{"compound": "YNa2Te2F", "space_group": "Cmmm", "method": "DFT (PBE)", "bulk modulus B [GPa]": 36}